First-principles data

1. Si3Ge:Be (P-4m2, [Be] = 7.5×10²⁰ cm⁻³, 2.08% of Si sites), chemically ordered alloy, supercell of neutral dopants, mm2 dopant site with 2 Si and 2 Ge nearest neighbors, lattice constants from undoped r2SCAN: DFT-r2SCAN (remark: not checked against measurements; another form is close in energy, and other methods may prefer it) spin-orbit-induced change in the band-filling energy E_v − E_F of the undoped host at equivalent rigid-band hole doping 0.037 eV
2. heavily doped SiGe (F-43m) with 1.56% substitution of Ge by Zn ([Zn] = 3.7×10²⁰ cm⁻³), ordered alloy host at its undoped r2SCAN lattice constants, with a periodic neutral impurity array: DFT-r2SCAN (remark: not checked against measurements) spin-orbit-induced change in the band-filling energy E_v − E_F of the undoped host at equivalent rigid-band hole doping 0.055 eV
3. α-Ga2O3 (R-3c) with Ta on 3.12% of the Ga sites (1.3×10²¹ cm⁻³), periodic array of neutral dopants, at the undoped r2SCAN lattice, site symmetry 1: DFT-r2SCAN (remark: not checked against measurements; another form is close in energy, and other methods may prefer it) SOC-induced change in E_F − E_CBM (undoped host, rigid-band approximation, same electron concentration) 0.000 eV
4. Nb_Mg-doped MgZnO2 (Pmc21) at 12.5% site fraction, 2.6×10²¹ Nb/cm³, ordered alloy host at its undoped r2SCAN lattice constants, with a periodic neutral impurity array: DFT-r2SCAN (remark: not checked against measurements) SOC-induced change in E_F − E_CBM (undoped host, rigid-band approximation, same electron concentration) -0.001 eV
5. HfS2 (P-3m1) with N on 5.56% of the S sites (1.7×10²¹ cm⁻³), bulk layered crystal, periodic array of neutral dopants, at the undoped r2SCAN+rVV10 lattice: r2SCAN on r2SCAN+rVV10 geometries (remark: not checked against measurements) spin-orbit-induced change in the band-filling energy E_v − E_F of the undoped host at equivalent rigid-band hole doping -0.001 eV
6. heavily doped GaSb (F-43m) with 3.12% substitution of Sb by Sn ([Sn] = 5.5×10²⁰ cm⁻³), periodically repeated neutral impurities, r2SCAN+rVV10 lattice of the pure host: DFT-r2SCAN (remark: not checked against measurements) spin-orbit-induced change in the band-filling energy E_v − E_F of the undoped host at equivalent rigid-band hole doping 0.173 eV
7. Sb-substituted anatase TiO2 (I41/amd) ([Sb] = 4.6×10²⁰ cm⁻³, 1.56% of Ti sites), neutral dopants in a periodic supercell, undoped r2SCAN lattice parameters: DFT-r2SCAN (remark: not checked against measurements) SOC-induced change in E_F − E_CBM (undoped host, rigid-band approximation, same electron concentration) 0.000 eV
8. Hg-doped InAs (F-43m, 6.25% of In sites substituted, 1.1×10²¹ cm⁻³), periodically repeated neutral impurities, r2SCAN+rVV10 lattice of the pure host: DFT-r2SCAN (remark: not checked against measurements) spin-orbit-induced change in the band-filling energy E_v − E_F of the undoped host at equivalent rigid-band hole doping 0.102 eV